Calculated properties

Task: estimate the DFT-r2SCAN result for LuHO [No. 129].
Answer: volume 10 Å3/atom